Cr3RhAs4 (space group P2/m) by r²SCAN => plasma frequency 3.48 eV, rms Fermi velocity 4.39 ×10⁵ m/s, resistivity times mean free path 20.5 ×10⁻¹⁶ Ω m², lowest plasma frequency 3.35 eV, highest plasma frequency 3.69 eV, resistivity times mean free path along best axis 17.8 ×10⁻¹⁶ Ω m²
Li4SnRuO6 (space group C2) by HSE06 => calculated least direct gap 2.07 eV